DFT results

Ti3NO3 (R-3m); MACE-MPA-0 (machine-learned potential); formation energy from the elements: -2.55 eV atom⁻¹
rock-salt AgBr; PBEsol; length of lattice vector a: 5.683 angstrom; ρ: 6.796 g cm⁻³; average nearest-neighbour interatomic distance: 2.841 angstrom [experimental value: a = 5.774 Å (fcc), density 6.48 g/cm³ (298 K)]